Formula, Space group, Case, Theory, Remark, Formation energy [eV]
MoN, #194, "neutral missing Mo atom (V(Mo)) (site 2 of 2), 32-atom cell, N-rich", DFT (PBEsol), -, -0.84
K3CO3F, #167, "neutral missing F atom (V(F)), 32-atom cell, from the pure elements", PBEsol+D3, doubtful: it includes the strain energy of another functional's geometry, 6.80
AuAgZn2, #225, "neutral missing Ag atom (V(Ag)), 32-atom cell, from the pure elements", BLYP, doubtful: it includes the strain energy of another functional's geometry, -0.58
HfGeO4, #88, "neutral Hf-on-Ge antisite (Hf(Ge)), 24-atom cell, from the pure elements", PET-OMat-S (machine-learned potential), -, -5.05
Hf2Zr2N3, R3m, "neutral N vacancy (next to 6 Zr), under -0.8% of biaxial strain in the (0001) plane (on the ordered crystal's own axes), 28-atom cell, from the pure elements", MACE-MPA-0 (machine-learned potential), -, 3.43
Ta3NbC3Si, #71, "neutral missing Si atom (V(Si)), 32-atom cell, from the pure elements", MACE-MPA-0 (machine-learned potential), -, -1.96
alpha-Rh2O3, -, "neutral missing Rh atom (V(Rh)), 40-atom cell, O-rich", DFT (PBE), -, -0.71
ordered PtSSe0.75Te0.25, #1, "neutral S-on-Se antisite (S(Se)) (site 3 of 3), 24-atom cell, from the pure elements", SevenNet-l3i5 (machine-learned potential), doubtful: it includes the strain energy of another functional's geometry, 0.06
W2MoN3, #187, "neutral missing N atom (V(N)) (next to 3 Mo and 3 W), 24-atom cell, from the pure elements", DFT (PBEsol), -, 0.47
Zn3TeO6, R3, "neutral Zn vacancy (site 1 of 3), 40-atom cell, from the pure elements", MACE-MPA-0 (machine-learned potential), -, 4.45
MgHf2N3I, #123, "neutral N self-interstitial (N(i)), 28-atom cell, from the pure elements", DFT (PBEsol), -, 1.53
Ca3GeO, #74, "neutral H in an interstitial position (H(i)), 30-atom cell, from the pure elements", r2SCAN+D3(BJ)-ATM, doubtful: it includes the strain energy of another functional's geometry, 0.64
GeSb2SeTe3, -, "neutral missing Te atom (V(Te)) (next to 3 Ge) in a sheet, 28-atom cell, from the pure elements", DFT (PBEsol), doubtful: it includes the strain energy of another functional's geometry, 1.78
ZrTi2H3, #40, "neutral Ti-on-Zr antisite (Ti(Zr)), 24-atom cell, from the pure elements", DFT-LDA, doubtful: it includes the strain energy of another functional's geometry, 0.37
beta-TaNO, P21/c, "neutral N vacancy, 24-atom cell, from the pure elements", DFT (PBEsol), doubtful: it includes the strain energy of another functional's geometry, 3.32
TaN, #187, "neutral missing N atom (V(N)), under -2.4% of biaxial strain in the (0001) plane, 36-atom cell, N-rich", DFT (PBEsol), -, 5.01
orthorhombic RuB2, -, "neutral C in an interstitial position (C(i)), 24-atom cell, B-rich", SevenNet-0 (machine-learned potential), -, 3.36
ordered Na0.5Li0.5AuGe, #44, "neutral missing Na atom (V(Na)), 24-atom cell, from the pure elements", r2SCAN meta-GGA, doubtful: it includes the strain energy of another functional's geometry, 1.77
Ba3ZrSn2O9, #164, "neutral missing Ba atom (V(Ba)) (site 2 of 2), 45-atom cell, from the pure elements", DFT-LDA, doubtful: it includes the strain energy of another functional's geometry, 9.38
Al6As2PSb3, #157, "neutral P-on-Al antisite (P(Al)) (next to 1 As and 3 Sb), 36-atom cell, from the pure elements", SevenNet-0 (machine-learned potential), -, 1.33
Sc2ZnAl, #225, "neutral missing Sc atom (V(Sc)), 32-atom cell, from the pure elements", PET-MAD-S 1.6 (machine-learned potential), -, 2.27
YCo2Ge2, #139, "neutral missing Y atom (V(Y)), 25-atom cell, from the pure elements", DFT-LDA, doubtful: it includes the strain energy of another functional's geometry, 4.30
CaSb2, P21/m, "neutral Sb vacancy (8-fold site), 24-atom cell, Sb-rich", PET-OMat-S (machine-learned potential), -, 0.73
PtCu3Al6, P3m1, "neutral Al-on-Cu antisite (site 2 of 3), 30-atom cell, from the pure elements", rev-vdW-DF2, doubtful: it includes the strain energy of another functional's geometry, 1.54